A surface Ni atom (bonded to 4 Si, and to S of the adsorbate; 0.2 Å above the adsorbate-free surface's top heavy atom) beside intact adsorbed EtSH on NiSi(010) (clean surface, Pnma indexing, b = shortest axis) (surface coverage 0.89 nm⁻²) was studied in PBEsol ΔSCF on r2SCAN+rVV10 geometries (remark: its lab check passed, but had no case like this; the thin slab distorts; the surface is metastable, as it has a lower form; its calibration, in a metal, may not carry over; at best metastable, as a reacted form is lower), where its core-level Ni 2p3/2 binding energy (from the Fermi level, calibrated to one measured line) equals 853.05 eV.
A Ni atom (in C3NiO3; bonded to 3 C, and to 2 Ni and Al of the surface) of reacted Ni(CO)4 (split into C3NiO3 (on Al and Ni) and CO (on Ni)) on clean NiAl(110) (surface coverage 1.08 nm⁻²) was studied in r2SCAN ΔSCF on r2SCAN+rVV10 geometries (remark: its lab check passed, but had no case like this; other products may be lower; less sure for a transition metal in a compound), where its core-level Ni 2p3/2 binding energy (from the Fermi level, calibrated to one measured line) equals 853.77 eV, its core-level Ni 2p3/2 binding-energy shift (relative to the substrate's own line) equals 0.90 eV, its initial-state part of the Ni 2p3/2 shift (relative to the substrate's own line) equals 0.69 eV and its final-state (screening) part of the Ni 2p3/2 shift (relative to the substrate's own line) equals 0.21 eV.